Formula; Space group; Case; Functional; Remark; Result
interstitial O in amorphous In-Ga-O with an In/Ga atomic ratio of 3/1; -; at a site where it rests at charge 0 as a peroxide ion, with O bonded to In at 2.20 Å, In at 2.24 Å, and O bonded to Ga at 1.89 Å, In at 2.14 Å; DD-PBE0; "a learned potential made the glass; not checked against measurements, and a related check on crystals missed; a single hole may be bound too weakly; one site in one model"; effective correlation energy U -0.51 eV
an adatom of O on free-standing monolayer 1T-PtS2; -; -; r²SCAN+rVV10+SOC; such values missed their lab check; "ε(0/1+) − Ev -0.35 eV; Ec − ε(0/1+) 2.37 eV; (+1/0) transition level referenced to vacuum -6.95 eV; ε(1-/0) − Ev 2.35 eV; Ec − ε(1-/0) -0.33 eV; (0/-1) transition level referenced to vacuum -4.25 eV"
cubic Sc2O3; Ia-3; Al on Sc's site, on the 8a site with 6 O neighbours at a mean 2.12 Å, with the pure elements as reservoirs; rev-vdW-DF2 with HSE06 band edges; not checked against measurements; "E_form (EF at midgap) 1.93 eV; most stable charge state with the Fermi level at midgap 0.00 e"
clean Si(001)-(2×1) surface with P as the topmost atomic layer; -; neutral P atom on Si's site, 2.36 nm² cell; rev-vdW-DF2//r²SCAN+rVV10; r2SCAN+rVV10 missed its lab check; "energy of the atom in the second layer relative to the ninth layer 0.27 eV; segregation energy from the ninth to the third atomic layer (between the dimer rows), negative if favourable 0.27 eV; segregation energy from the ninth to the third atomic layer (under a dimer row), negative if favourable -0.36 eV; fourth-layer segregation energy between the dimer rows, referenced to the ninth layer, negative if favourable 0.19 eV; fourth-layer segregation energy under a dimer row, referenced to the ninth layer, negative if favourable -0.19 eV; energy of the atom in the sixth layer relative to the ninth layer 0.02 eV"
reaction Ni(Cp)* → Ni(cyclo[CCHCHCHCH])* + H* on Ni/Si-terminated NiSi(010) (axes b < a < c); -; -; RPBE//rev-vdW-DF2; this method puts whole depositions too far uphill; reaction energy E_rxn, non-interacting separate adsorbates 0.12 eV
clean W(110); -; SiH2I2 adsorbed, 1.13 nm² cell, gas at 10 Pa; transition-state theory on r²SCAN+rVV10; a lower, reacted state exists; log10(equilibrium coverage) of the molecularly adsorbed species at 250 °C, as a fraction of sites and with reactions neglected 0.0
clean Mo(110); -; "surface Mo atom (bonded to 10 Mo, and to O and 2 N of the adsorbate; level with the adsorbate-free surface's top heavy atom) beside intact adsorbed N2O, coverage 0.89 per nm²"; r²SCAN on r²SCAN+rVV10 geometries; at best metastable, as a reacted form is lower; "ground-state QTAIM charge of Mo 0.55 e; Bader charge on Mo in the core-hole state, including the charge of the hole 0.10 e"
a-InGaZnO (In:Ga:Zn = 1:2:1); -; "Ga atom (bonded to 4 O; 2.83 Å from the defect) at interstitial H (charge -1; as a hydroxyl; nearest metals Ga at 2.5 Å, Ga at 2.6 Å, Zn at 2.6 Å, In at 2.8 Å and Ga at 2.8 Å)"; r²SCAN; "such values missed their lab check; a learned potential made the glass; it may ionize in a larger cell; metals trap two of the electrons, and in HSE06 such forms are almost never as stable as charge +1"; "⁷¹Ga C_Q 22.3 MHz; quadrupolar asymmetry 0.36"
H2 adsorbed on bare Pt(111); -; coverage 0.94 per nm², intact; r²SCAN+rVV10; at best metastable, as a reacted form is lower in r2SCAN+rVV10; "surface deformation energy 0.00 eV; ΔE_def of the adsorbate 0.00 eV; interaction energy of adsorbate and substrate frozen in their adsorbed geometries -0.08 eV; ΔEc,nl on adsorption (nonlocal dispersion term) -0.05 eV; ZPE change on adsorption 0.03 eV; maximum harmonic frequency of the adsorbate 4244 cm⁻¹"
5-layer stack of MoS2 in AbA BcB CbC AcA CbC stacking; -; sites lettered from the bottom, anions in capitals; r²SCAN+rVV10; not checked against measurements; "site-averaged electrostatic potential difference φ_2 − φ_1 (layers indexed bottom to top) -47.2 mV; interlayer charge transfer (electrons moving from layer 1 up to layer 2) 1.69 ×10¹² cm⁻²; site-averaged electrostatic potential difference φ_3 − φ_2 (layers indexed bottom to top) 0.3 mV; interlayer charge transfer (electrons moving from layer 2 up to layer 3) 0.00 ×10¹² cm⁻²; site-averaged electrostatic potential difference φ_4 − φ_3 (layers indexed bottom to top) 55.6 mV; interlayer charge transfer (electrons moving from layer 3 up to layer 4) -1.80 ×10¹² cm⁻²"
6-atom Cu nanocluster on the Si(100)-(2×1) surface whose dimer atoms are each terminated by one Cl; -; lowest form found, unreacted with the surface; rev-vdW-DF2; "the same calculation in r2SCAN+rVV10 missed its lab check; an atom lies within the surface; a larger cell may hold a lower, longer shape; rests on an intact structure that is metastable against reacting with the surface"; "Eb/n relative to isolated adatoms (positive = attractive) 0.67 eV; single-atom removal energy, referenced to an isolated adatom on the surface 0.63 eV; energy per atom relative to the bulk metal 1.17 eV; Eb = (E_slab + n E_atom − E_cluster/slab)/n 2.42 eV; ΔE of fission into supported clusters of size 4 and 2 0.70 eV; ΔE of fission into supported clusters of size 3 and 3 0.73 eV"
gaseous CuC9H20N3 in the saturated vapor over solid Cu2(iPr-guan)2; -; molecular crystal, space group C2221, 2 formula units per primitive cell; r²SCAN+rVV10//rev-vdW-DF2; "the same calculation in rev-vdW-DF2 missed its lab check on differences between like compounds; melting and decomposition are ignored"; mole fraction at the temperature giving a vapor pressure of 1 Torr 1.1e-20
N_O near the a-SiO2/a-InGaZnO4 interface (model 2); -; 6.4 Å into the amorphous InGaZnO4 from interface 1; r²SCAN; "one site in one model; a metastable level in HSE06; the glass itself may hold the carrier; the same calculation in HSE06 missed its lab check"; 0/-1 trap level above the valence band edge of amorphous InGaZnO4 0.48 eV
gas-phase dissociative ionization e⁻ + SnCl2(OtBu) → SnCl2 + OtBu⁺ (rearranged) + 2 e⁻; -; -; PBE0-D3(BJ)//ωB97X-D3(BJ); not checked against measurements; thermochemical onset at 0 K 7.28 eV
antipolar orthorhombic (Pbca) HfO2 with Ba on 3.12% of the cation sites and compensating vacancies on 1.56% of the O sites; -; clamped to the polar phase's (001) plane at +3% biaxial strain, in its own lowest orientation, one quasi-random Hf31BaO63 cell; r²SCAN+rVV10; -; "effective coordination number of barium 7.4; average bond distance of Ba to its bonded neighbors 2.656 Å; effective coordination number of hafnium 6.6; average bond distance of Hf to its bonded neighbors 2.147 Å; effective coordination number of oxygen 3.3; average bond distance of O to its bonded neighbors 2.145 Å"
slab model of the tetragonal ZrO2 (101) surface (P42/nmc, free-standing, 6 cation layers); -; indexed on a 3.6 × 3.6 × 5.2 Å cell, bare, doped with 1 Sr for Zr and 1 O vacancy per 45 Å² cell, dopants in the second cation layer; one-shot HSE06 on r²SCAN+rVV10 orbitals and geometries; not checked against measurements; solution energy with chemical potentials set by B1 SrO and m-ZrO2 -0.777 eV per Sr
reaction PtF6(g) + 3 SiH3CH3(g) → PtSi(s) + 2 SiF3CH3(g) + 9/2 H2(g) + CH3(g); -; -; r²SCAN+rVV10//rev-vdW-DF2; this method missed its lab check, putting depositions too far uphill; "E_elec(products) − E_elec(reactants) -16.99 eV; Gibbs free energy of reaction at 200 °C and 1 bar partial pressure of each gas -19.02 eV; Gibbs free energy of reaction at 300 °C and 1 bar partial pressure of each gas -19.40 eV; Gibbs free energy of reaction at 400 °C and 1 bar partial pressure of each gas -19.78 eV"
defective α-AlF3(01-12) surface with one AlF3 added as an ad-unit; -; "ligand transfer F* + SiCl4 → Cl* + SiFCl3, which hands Cl to the added Al atom (originally bonded to 5 F; already with 2 Cl in place of as many F), 1.92 nm² cell"; RPBE//r²SCAN+rVV10; "not checked against measurements; other bonds change too"; ΔE_rxn (separated reactants → adsorbed products, before desorption) 0.44 eV
xenon–tantalum neutral-atom pair in isolation; -; lowest electronic state found, classical scattering by the repulsive part of the potential, by centre-of-mass energy; scalar-relativistic MP2; not checked against measurements; "transport cross section at 100 eV 5.97 Å²; transport cross section at 300 eV 3.78 Å²; transport cross section at 1000 eV 2.13 Å²"
a 3-atom Bi cluster on Ta(110); -; lowest form found, unreacted with the surface; RPBE; the same calculation in r2SCAN+rVV10 missed its lab check; "Eb/n relative to isolated adatoms (positive = attractive) 0.03 eV; single-atom removal energy, referenced to an isolated adatom on the surface 0.05 eV; Eb = (E_slab + n E_atom − E_cluster/slab)/n 3.64 eV"
the fourth intermediate in the aqueous cleavage of the Si-N bond of Si(NHSiH3)2F-NHSiH3 (a cluster model of silicon nitride) by water (helped by H3PO4); -; "3 further explicit waters, etchant at 1 mol/L, associative path; at this point: adduct"; ωB97M-V/SMD//B3LYP-D4; -; "Si(central)–N(leaving) Wiberg index 0.47; intrinsic atomic orbital partial charge on the central silicon atom 1.78 e; IAO charge q(N) of the leaving atom -0.92 e"
zinc- and silicon-codoped wurtzite AlN, with 8.33% and 8.33% of cation sites occupied, respectively; -; stress-free, one quasi-random Al40Zn4Si4N48 cell, single domain; r²SCAN+rVV10; -; "clamped-ion e33 -0.48 C/m²; e33^int 1.88 C/m²; clamped-ion elastic stiffness C33 483 GPa"
amorphous WO3 with 4.1 OH per nm² (a model of tungsten's native oxide), carrying the product of O-H* + MoO2Cl2 → O-MoO2Cl* + HCl; -; reaction MoO2Cl* + H2 → MoHOCl(OH)*, 1.46 nm² cell, gas at 10 Pa; transition-state theory on r²SCAN+rVV10; "not checked against measurements; one patch of a glass that a learned potential made; the precursor's own reaction is doubtful; the product can fall back, so it assumes a further step that takes 1 s; with estimated vibrations"; "log10 of the net rate per site in s⁻¹ at 150 °C, for this reaction in the absence of competing ones -19.2; log10 of the net rate per site in s⁻¹ at 250 °C, for this reaction in the absence of competing ones -17.7; log10 of the net rate per site in s⁻¹ at 350 °C, for this reaction in the absence of competing ones -16.7; log10 of the net rate per site in s⁻¹ at 450 °C, for this reaction in the absence of competing ones -16.0"
acac ligand detachment from Ru(acac)3* to give Ru(acac)2* + acac* on Ru(0001) with H preadsorbed at 7.5 × 10¹⁴ atoms/cm²; -; 1.59 nm² cell, acac: acetylacetonate; r²SCAN+rVV10//rev-vdW-DF2; "the same calculation in rev-vdW-DF2 missed its lab check on clean surfaces' barriers; any barrier to entering the layer is left out; DFT didn't follow the whole path"; apparent activation energy relative to the gas-phase reactant -3.03 eV
addition MoO2F2(g) + SiH4(g) → Mo(SiH3O)(OH)F2(g); -; -; PBE0-D3(BJ)//ωB97X-D3(BJ); not checked against measurements; 298 K reaction enthalpy -34.5 kJ mol⁻¹
pseudomorphic Pd on W(110); -; 1 monolayer; r²SCAN+rVV10; -; "WF 4.38 eV; shortest interfacial bond length to substrate W 2.67 Å; Bader charge per atom in the first layer -0.37 e; absolute value of the Hirshfeld-projected spin moment per atom, top layer 0.00 μ_B; top-layer εd relative to EF -2.68 eV"
ZrO2, tetragonal, S.G. P42/nmc, 3.12% of cation sites occupied by Te; -; stress-free, one quasi-random Zr31TeO64 cell; HSE; not checked against measurements; "short lattice constant of the pseudocubic cell 5.087 Å; intermediate pseudo-cubic cell parameter 5.087 Å; longest pseudocubic lattice parameter 5.217 Å"
diamond-cubic Ge; Fd-3m; vacancy of Ge next to interstitial F, net spin 2 μB at charge -1 and 1 μB at charge -2; HISS; "the spin is unsure; the carrier changes its orbital on the way; one vibration describes it poorly; from an extrapolated curve; such barriers missed their lab check, and real ones can be far lower"; ΔEb for electron capture, q = -1 (classical, from potential energy curves along the configuration coordinate) 0.00 eV
hydroxylated monoclinic HfO2(-111), with 2.3 terminal OH and 2.3 bridging OH per nm²; -; band of the bend of OH bonded to Hf (one mode per cell) at the reacting site before the step O-H* + ZnEt2 → O-ZnEt* + C2H6, 1.3 nm² cell; rev-vdW-DF2; not checked against measurements; out-of-plane IR intensity per cell 24 km/mol
a-InGaZnO (In:Ga:Zn = 3:2:1); -; O atom (bonded to 3 In and 1 Zn at 2.06 to 2.27 Å), defect-free, quenched sample 2; HSE06 on r²SCAN geometries; "such values missed their lab check; a learned potential made the glass"; ¹⁷O C_Q 2.75 MHz
the gas-phase dissociative ionization e⁻ + SiF2(SMe) → SiF(SMe)⁺ + F + 2 e⁻; -; -; r²SCAN-D4//ωB97X-D3(BJ); not checked against measurements; thermochemical onset at 0 K 13.61 eV
gallium zinc oxide (amorphous, 1 Ga per 2 Zn); -; "Ga atom (bonded to 4 O; 2.93 Å from the defect) at interstitial H (charge +1; as a hydroxyl; nearest metals Zn at 2.5 Å, Zn at 2.5 Å, Zn at 2.5 Å, Zn at 2.9 Å and Ga at 2.9 Å)"; HSE06 on r²SCAN geometries; "such values missed their lab check; a learned potential made the glass"; ⁷¹Ga C_Q 11.3 MHz